Calculated properties

Within r2SCAN+rVV10, against HSE06's band edges, substitutional Cu on the Mg site (CuMg) in ordered MgSnAs0.5P1.5 [C2] is found to have an E_A − E_V of 0.58 eV and a distance of the deepest charge transition level from the closer band edge of 0.58 eV.
Within r2SCAN, against HSE06's band edges, substitutional Hg on the In site (HgIn) in ordered In0.75Al0.25P [P-43m] is found to have an E_A − E_V of 0.23 eV and a distance of the deepest charge transition level from the closer band edge of 0.23 eV.
S on I's site in SrSI [C2/m] was studied in r2SCAN+rVV10, against HSE06's band edges, where its E_A − E_V equals 1.51 eV and its distance of the deepest charge transition level from the closer band edge equals 1.51 eV.
Substitutional Sb on the Se site (SbSe) in 2H-tungsten diselenide [P63/mmc] was studied in a hydrogen-like model (on r2SCAN+rVV10's band mass) (remark: a hydrogen-like estimate), where its E_A − E_V equals 0.09 eV and its distance of the deepest charge transition level from the closer band edge equals 0.09 eV.
Substitutional Al (AlSi) in Si (silicon) was studied in r2SCAN, against HSE06's band edges, where its E_A − E_V equals 0.14 eV and its distance of the deepest charge transition level from the closer band edge equals 0.14 eV.
Ca on In's site in In4As3P [Pmm2] was studied in r2SCAN+rVV10, against HSE06's band edges, where its E_A − E_V equals 0.06 eV and its distance of the deepest charge transition level from the closer band edge equals 0.06 eV.
Within r2SCAN+rVV10, against HSE06's band edges, N on Se's site in MgCdSe2 [P-4m2] is found to have an E_A − E_V of 0.58 eV, a distance of the deepest charge transition level from the closer band edge of 0.58 eV, a defect-related photoluminescence (PL) peak energy of 1.59 eV and a classical barrier for nonradiative carrier capture of 1.98 eV.
Co on Ga's site in InGa7Sb8 [F-43m] was studied in r2SCAN+rVV10, against HSE06's band edges, where its E_A − E_V equals 0.11 eV and its distance of the deepest charge transition level from the closer band edge equals 0.11 eV.
Within r2SCAN+rVV10, against HSE06's band edges, substitutional Co on the Ge site (CoGe) in ordered GeSe0.25S0.75 [P-1] is found to have an E_A − E_V of 0.65 eV and a distance of the deepest charge transition level from the closer band edge of 0.65 eV.
Within r2SCAN, against HSE06's band edges, interstitial O (O_i) in ordered CuAlTe0.5S1.5 [C2] is found to have an E_A − E_V of 0.80 eV and a distance of the deepest charge transition level from the closer band edge of 0.80 eV.
Within r2SCAN+rVV10, against HSE06's band edges, substitutional Cu on the Hg site (CuHg) in ordered Hg0.25Zn0.75Se [Pmn21] is found to have an E_A − E_V of 0.84 eV, a distance of the deepest charge transition level from the closer band edge of 0.84 eV, a defect-related photoluminescence (PL) peak energy of 0.68 eV and a classical barrier for nonradiative carrier capture of 0.67 eV.
Substitutional Lu on the Hf site (LuHf) in monoclinic hafnia [P21/c] was studied in r2SCAN, against HSE06's band edges, where its E_A − E_V equals 0.79 eV and its distance of the deepest charge transition level from the closer band edge equals 0.79 eV.
Within r2SCAN, against HSE06's band edges, substitutional Ir on the P site (IrP) in Cu2P7 [C2/m] is found to have an E_A − E_V of 1.00 eV and a distance of the deepest charge transition level from the closer band edge of 0.29 eV.
Substitutional As on the Te site (AsTe) in ordered Hg0.25Zn0.75Te [Pmn21] was studied in a hydrogen-like model (on r2SCAN+rVV10's band mass) (remark: a hydrogen-like estimate), where its E_A − E_V equals 0.05 eV and its distance of the deepest charge transition level from the closer band edge equals 0.05 eV.
Kr on Rb's site in Rb4SnO3 [Pbca] was studied in r2SCAN+rVV10, against HSE06's band edges, where its E_A − E_V equals 0.86 eV and its distance of the deepest charge transition level from the closer band edge equals 0.86 eV.
Interstitial N (N_i) in BaGa2Sb2 [Pnma] was studied in r2SCAN+rVV10, against HSE06's band edges, where its E_A − E_V equals 0.06 eV and its distance of the deepest charge transition level from the closer band edge equals 0.06 eV.
Substitutional Al on the Se site (AlSe) in YNbO2(SeO3)2 [Cmce] was studied in r2SCAN, against HSE06's band edges, where its E_A − E_V equals 0.83 eV, its distance of the deepest charge transition level from the closer band edge equals 0.83 eV, its defect-related photoluminescence (PL) peak energy equals 1.73 eV and its classical barrier for nonradiative carrier capture equals 0.58 eV.
Ga on C's site in CO2 [Pa-3] was studied in r2SCAN+rVV10, against HSE06's band edges (remark: relaxed again to a volume 8% smaller than its try's), where its E_A − E_V equals 3.94 eV, its distance of the deepest charge transition level from the closer band edge equals 3.94 eV, its defect-related photoluminescence (PL) peak energy equals 3.74 eV and its classical barrier for nonradiative carrier capture equals 3.31 eV.
Within r2SCAN, against HSE06's band edges, substitutional Ni on the Zr site (NiZr) in Bi2ZrO5 [Pnma] is found to have an E_A − E_V of 0.12 eV and a distance of the deepest charge transition level from the closer band edge of 0.18 eV.
Within r2SCAN, against HSE06's band edges, substitutional Ni on the In site (NiIn) in wurtzite indium(III) arsenide [P63mc] is found to have an E_A − E_V of 0.33 eV and a distance of the deepest charge transition level from the closer band edge of 0.06 eV.
Substitutional Sn on the As site (SnAs) in ordered BeSiAs1.5P0.5 [C2] was studied in r2SCAN, against HSE06's band edges, where its E_A − E_V equals 0.83 eV, its distance of the deepest charge transition level from the closer band edge equals 0.77 eV, its defect-related photoluminescence (PL) peak energy equals 0.71 eV and its classical barrier for nonradiative carrier capture equals 1.08 eV.
Substitutional B on the Ge site (BGe) in ordered Ge0.5Si0.5O2 [P3121] was studied in r2SCAN, against HSE06's band edges, where its E_A − E_V equals 2.78 eV and its distance of the deepest charge transition level from the closer band edge equals 2.78 eV.
Substitutional Ge on the vanadium site (Ge_V) in scheelite scandium vanadate was studied in r2SCAN, against HSE06's band edges, where its E_A − E_V equals 0.81 eV and its distance of the deepest charge transition level from the closer band edge equals 0.81 eV.
Substitutional Mg on the Al site (MgAl) in ordered In0.5Al0.5N [Pmc21] was studied in r2SCAN, against HSE06's band edges, where its E_A − E_V equals 0.44 eV and its distance of the deepest charge transition level from the closer band edge equals 0.44 eV.
Interstitial Se (Se_i) in Sr12Al14O33 (S12A7) [I-4] was studied in r2SCAN, against HSE06's band edges, where its E_A − E_V equals 1.35 eV and its distance of the deepest charge transition level from the closer band edge equals 1.35 eV.
Interstitial S (S_i) in Bi2Se3 (bismuth(III) selenide) [C2/m] was studied in r2SCAN+rVV10, against HSE06's band edges, where its E_A − E_V equals 0.64 eV and its distance of the deepest charge transition level from the closer band edge equals 0.21 eV.
Cd on In's site in CuAu-ordered InGaSb2 [P-4m2] was studied in a hydrogen-like model (on r2SCAN+rVV10's band mass) (remark: a hydrogen-like estimate), where its E_A − E_V equals 0.02 eV and its distance of the deepest charge transition level from the closer band edge equals 0.02 eV.
Within a hydrogen-like model (on r2SCAN's band mass), substitutional Li on the Sc site (LiSc) in Sc2Se3 (scandium(III) selenide) [Fddd] (remark: a hydrogen-like estimate) is found to have an E_A − E_V of 0.01 eV and a distance of the deepest charge transition level from the closer band edge of 0.06 eV.
Substitutional Lu on the Ge site (LuGe) in Cu2GeO3 [Cc] was studied in r2SCAN, against HSE06's band edges, where its E_A − E_V equals 0.60 eV, its distance of the deepest charge transition level from the closer band edge equals 0.60 eV, its defect-related photoluminescence (PL) peak energy equals 0.74 eV and its classical barrier for nonradiative carrier capture equals 0.68 eV.
Within r2SCAN, against HSE06's band edges, substitutional Fe on the In site (FeIn) in stannite CuZn2InS4 [I-42m] is found to have an E_A − E_V of 1.32 eV and a distance of the deepest charge transition level from the closer band edge of 0.73 eV.
Within r2SCAN, against HSE06's band edges, substitutional Cu on the Cd site (CuCd) in beta-cadmium diphosphide [P43212] is found to have an E_A − E_V of 0.15 eV, a distance of the deepest charge transition level from the closer band edge of 0.15 eV, a defect-related photoluminescence (PL) peak energy of 1.93 eV and a classical barrier for nonradiative carrier capture of 15.29 eV.
Within r2SCAN, against HSE06's band edges, substitutional Sc on the Si site (ScSi) in 2H-silicon carbide [P63mc] is found to have an E_A − E_V of 0.50 eV and a distance of the deepest charge transition level from the closer band edge of 0.50 eV.